Calculated properties

formula & space group & system & method & remark & result \\
\hline
MnFeIr6Al4 & C2/m & - & r2SCAN+rVV10 & - & net spin moment 0.8 Bohr magnetons per atom \\
Ti$_{2}$TaSb & P4/mmm & - & TPSS & - & theoretical VBM–CBM gap 0.0 eV \\
zinc silicon nitride & R$\bar{3}$m & - & PET-OMAD-S+D3(BJ) (machine-learned potential) & without LO-TO splitting & highest Γ-point phonon frequency 749 cm-1 \\
TaRu$_{2}$ & P$\bar{6}$m2 & - & DFT (PBEsol) & without LO-TO splitting & highest Γ-point phonon frequency 264 cm-1 \\
Ba$_{2}$H$_{3}$Br & P$\bar{3}$m1 & [11$\bar{2}$0]–[1$\bar{1}$00] shear strain: +4.5% & DFT (r2SCAN) & - & static dielectric constant 11 \\
InGeGaTe$_{3}$ & I4mm & (100) in-plane biaxial strain of +1% & r2SCAN+SOC & - & average volume per atom 29 A^3/atom \\
AlB$_{3}$N$_{3}$Sb & R3m & with the lattice vectors of AlB$_{3}$N$_{3}$As & MS-PBEl & - & density of states within about 0.2 eV of the Fermi energy 0.130 states/eV per atom \\
Bi3FeO & Pm-3m & - & DFT (PBEsol) & not the ground state; doubtful & spin polarization ratio near the Fermi energy -54.13 % \\
Sc$_{2}$GeS & P6$_{3}$/mmc & - & DFT-LDA & - & average volume per atom 18 A^3/atom \\
Ga$_{3}$AlN$_{3}$As & P3m1 & [1$\bar{1}$00]–[11$\bar{2}$0] shear strain: +1.2% & DFT (r2SCAN) & - & lowest q = 0 optical phonon frequency ν$_{opt}$ (minus sign if imaginary) 63.34 cm-1 \\
HfZr2N & C2 & - & DFT (PBEsol) & - & longitudinal wave velocity of the polycrystalline aggregate 5.220 km s⁻¹; speed of sound (shear waves, polycrystal) 2.803 km s⁻¹; Debye temperature from elastic constants 358.9 K \\
L12 CrNi3 & Pm-3m & - & PBEsol+DMFT & - & max. long-lived d moment (PM state) 2.721 Bohr magnetons; instantaneous d-shell moment (maximum over sites) 3.215 Bohr magnetons \\
Na$_{4}$AlInI$_{6}$ & C2/m & - & AM05 & doubtful & electron effective mass 0.34 m0 \\
LaCu$_{4}$In & F$\bar{4}$3m & - & DFT-LDA & - & average volume per atom 16 A^3/atom \\
Ba$_{4}$SrO$_{5}$ & I4/m & [110]–[001] shear strain: +2.25% & DFT (r2SCAN) & - & strain energy E$_{s}$ 1.194 meV atom⁻¹; shear component of the stress tensor 0.831 GPa \\
Ta$_{2}$Ag & I4/mmm & - & DFT (PBEsol) & - & average volume per atom 17 A^3/atom \\